First-principles data

According to optB88-vdW//r2SCAN+rVV10, MoCl5 adsorbed on a-SiO₂ slab with 4.1 surface OH per nm² (1.45 nm² surface unit cell) (remark: not checked against measurements; one patch of a glass that a learned potential made; the slab has a lower form) has an E_ads of the molecule (negative = bound) of -1.18 eV. According to rev-vdW-DF2//r2SCAN+rVV10, (1-ethyl-1,4-cyclohexadiene)(ethylbenzene)ruthenium adsorbed on bare W(110) (1.13 nm² cell) (remark: this method missed its lab check on desorption; crowded by its periodic images; the adsorbed molecule has a nearly broken bond) has an E_ads of the molecule (negative = bound) of -4.84 eV. At the HSE06-D3(BJ)//r2SCAN+rVV10 level, Mo(CO)6 adsorbed on a full inhibitor layer of butanoic acid (bound by nPrCOOH + OH* → C4H7O2* + H2O; 4.5 per nm²), less one molecule per cell, on a-Al₂O₃ slab with 7.2 surface OH per nm² (1.11 nm² surface unit cell) (remark: not checked against measurements; one patch of a glass that a learned potential made; the reference layer relaxed to a lower form; the slab has a lower form) shows an E_ads of the molecule (negative = bound) of -0.88 eV. According to rev-vdW-DF2//r2SCAN+rVV10, RuO4 adsorbed on a full inhibitor layer of butanal (bound by butanal → C4H8O*; 0.9 per nm²) on amorphous Si₃N₄ film surface with NH₂ and NH site densities of 4.3 and 4.3 nm⁻², respectively (1.16 nm² surface unit cell) (remark: not checked against measurements; one patch of a glass that a learned potential made; the slab has a lower form) has an E_ads of the molecule (negative = bound) of -0.62 eV. According to r2SCAN+rVV10, Mo(CO)6 adsorbed on a full inhibitor layer of pyrrole (bound by pyrrole → C4H4N* + ½ H2; 4.6 per nm²), less one molecule per cell, on clean Mo(110) (1.54 nm² surface unit cell) (remark: not checked against measurements) has an E_ads of the molecule (negative = bound) of -0.57 eV. At the rev-vdW-DF2//r2SCAN+rVV10 level, tricarbonyl(1,3-cyclohexadiene)ruthenium adsorbed on a full inhibitor layer of trimethoxy(propyl)silane (bound by Si(nPr)(OMe)3 → SiC6H15O3* + ½ H2; 1.9 per nm²), less one molecule per cell, on clean Ru(0001) (1.57 nm² surface unit cell) (remark: not checked against measurements) shows an E_ads of the molecule (negative = bound) of -0.93 eV. At the optB88-vdW//r2SCAN+rVV10 level, WCl5 adsorbed on a full inhibitor layer of bis(dimethylamino)dimethylsilane (bound by SiMe2(NMe2)2 → SiC4H12N* + C2H6N*; 1.1 per nm²), less one molecule per cell, on bare TiN(100) slab (1.78 nm² surface unit cell) (remark: not checked against measurements; its electronic state is in doubt) shows an E_ads of the molecule (negative = bound) of -5.62 eV. According to r2SCAN+rVV10, bis(ethylcyclopentadienyl)ruthenium adsorbed on a full inhibitor layer of hexafluoroacetylacetone (enol) (bound by Hhfac → C5HO2F6* + ½ H2; 2.7 per nm²) on clean Cu(111) (1.48 nm² surface unit cell) (remark: not checked against measurements; the inhibitors move aside, over an unknown barrier) has an E_ads of the molecule (negative = bound) of -0.70 eV. At the r2SCAN+rVV10 level, tetrakis(tert-butoxo)hafnium adsorbed on a full inhibitor layer of bis(dimethylamino)dimethylsilane (bound by SiMe2(NMe2)2 + H* → SiC4H12N* + C2H7N; 1.7 per nm²) on a-HfO₂ slab with 6.7 surface OH per nm² (1.19 nm² surface unit cell) (remark: not checked against measurements; crowded by its periodic images; one patch of a glass that a learned potential made) shows an E_ads of the molecule (negative = bound) of -1.17 eV.